rev-vdW-DF2 gives PbGePBr [Pmn21] (-1% (010) biaxial strain) a longest P bond length in the first coordination shell of 2.436 angstrom and an out-of-plane strain ε⊥ for the (010) orientation of 0.759 %.
DFT-PBEsol gives GaAl2PAs2 [Cm] (-1.5% (001) biaxial strain) a longest P bond length in the first coordination shell of 2.370 angstrom and an out-of-plane strain ε⊥ for the (001) orientation of 1.214 %.
DFT-PBEsol predicts that alpha-LiFePO4 (ε_[100] = +1.5%, uniaxial) (remark: not the ground state) has a longest P bond length in the first coordination shell of 1.570 angstrom and an average transverse strain of -0.395 %.
DFT-r2SCAN predicts that K2PO3F [Pnma] has a longest P bond length in the first coordination shell of 1.649 angstrom.
DFT-PBEsol predicts that AlB2P2As [Imm2] (ε_[010] = -3%, uniaxial) has a longest P bond length in the first coordination shell of 2.020 angstrom and an average transverse strain of 0.482 %.
DFT-PBE predicts that ordered In0.2Ga0.8P [Imm2] (ε_[100] = +4.5%, uniaxial) has a longest P bond length in the first coordination shell of 2.563 angstrom and an average transverse strain of -0.999 %.
DFT-PBEsol gives ordered In0.8Al0.2P [Cm] (ε_[010] = -0.75%, uniaxial) a longest P bond length in the first coordination shell of 2.554 angstrom and an average transverse strain of 0.210 %.
DFT-PBEsol predicts that sidorenkite (Na3MnCPO7) (ε_[001] = +1%, uniaxial) has a longest P bond length in the first coordination shell of 1.561 angstrom and an average transverse strain of -0.363 %.
DFT-r2SCAN gives In3PAsSb [Cm] (ε_[100] = +1.5%, uniaxial) a longest P bond length in the first coordination shell of 2.605 angstrom and an average transverse strain of -0.339 %.
DFT-PBEsol predicts that LaMoP3 [Ama2] has a longest P bond length in the first coordination shell of 2.549 angstrom.
DFT-PBEsol gives MnP-type FeP [Pnma] a longest P bond length in the first coordination shell of 2.574 angstrom.
DFT-PBE predicts that CuGaPCl [I212121] (-1.5% (001) biaxial strain) has a longest P bond length in the first coordination shell of 2.294 angstrom and an out-of-plane strain ε⊥ for the (001) orientation of 0.911 %.